WCo2Al (P4/mmm), Ti substituting for W, 1 in 8 by DFT (r2SCAN) → cell length a 2.708 Å, c-axis lattice parameter 6.549 Å, mean distance between the dopant and its 12 nearest neighbours 2.654 Å, volumetric strain based on volume per atom 0.060 %
Y3Pd2Sn3 (P31m), platinum substitutional on palladium (Pt_Pd), 1 out of 6 by DFT (r2SCAN) → cell length a 7.635 Å, c-axis lattice parameter 3.726 Å, mean distance between the dopant and its 9 nearest neighbours 2.948 Å, volumetric strain based on volume per atom -0.018 %
LaO2 (P-1), chlorine substitutional on oxygen (Cl_O) (site 3 of 3), 1 out of 18 by DFT (r2SCAN) → cell length a 4.012 Å, unit-cell parameter b 6.082 Å, c-axis lattice parameter 7.132 Å, mean distance between the dopant and its 4 nearest neighbours 2.902 Å, volumetric strain based on volume per atom 3.254 %
MnTe2S6 (C2/m) by r²SCAN+rVV10 → cell length a 11.76 Å, unit-cell parameter b 3.620 Å, c-axis lattice parameter 10.65 Å, mass density 4.038 g/cc, average nearest-neighbor distance ⟨dNN⟩ 2.434 Å, conventional unit-cell parameter β 114.3 °
BaY2S3 (P-3m1), tantalum substitutional on yttrium (Ta_Y), 1 out of 8 by DFT (r2SCAN) → cell length a 4.006 Å, c-axis lattice parameter 10.20 Å, mean distance between the dopant and its 6 nearest neighbours 2.678 Å, volumetric strain based on volume per atom -2.406 %
NbIr, (001) thin film, with a thickness of about 10 Å by DFT (PBEsol) → cell length a 2.820 Å, unit-cell parameter b 4.575 Å, average nearest-neighbor distance ⟨dNN⟩ 2.680 Å, distance between the outermost atomic planes 7.634 Å
MgV2O4 (I41/amd), cobalt substitutional on vanadium (Co_V), 1 out of 8 by DFT (r2SCAN) → cell length a 5.902 Å, c-axis lattice parameter 8.469 Å, mean distance between the dopant and its 6 nearest neighbours 2.085 Å, volumetric strain based on volume per atom 0.357 %
PtPdCuSn (I-4m2), silver substitutional on platinum (Ag_Pt), 1 out of 8 by DFT (r2SCAN) → cell length a 4.081 Å, c-axis lattice parameter 7.459 Å, mean distance between the dopant and its 12 nearest neighbours 2.822 Å, volumetric strain based on volume per atom 0.698 %
Ag2TcI6 (R-3) by r²SCAN+rVV10 → cell length a 7.255 Å, c-axis lattice parameter 18.73 Å
cubic perovskite BaMoO3 (Pm-3m), La substituting for Ba, 1 in 8 by DFT (r2SCAN) → cell length a 4.033 Å, mean distance between the dopant and its 12 nearest neighbours 2.784 Å, volumetric strain based on volume per atom -0.361 %
Ti4RuNi3Si4 (Pm), antimony substitutional on silicon (Sb_Si) (site 4 of 4), 1 out of 8 by DFT (r2SCAN) → cell length a 6.243 Å, unit-cell parameter b 3.733 Å, c-axis lattice parameter 7.090 Å, mean distance between the dopant and its 9 nearest neighbours 2.637 Å, volumetric strain based on volume per atom 3.178 %
VMo2 (I4/mmm) by DFT (r2SCAN) → cell length a 3.091 Å, c-axis lattice parameter 9.270 Å, mass density 9.104 g/cc, average nearest-neighbor distance ⟨dNN⟩ 2.671 Å, smallest interatomic separation 2.671 Å